Calculated properties

| crystal | theory | remark | VBM of β-(Al0.25Ga0.75)2O3 relative to β-(Al0.375Ga0.625)2O3 [eV] |
|---|---|---|---|
| β-(Al0.25Ga0.75)2O3/β-(Al0.375Ga0.625)2O3 heterostructure on a (−201) β-Ga2O3 substrate | a dielectric-dependent hybrid+SOC | this method failed a lab check: barrier for holes | 0.0866 |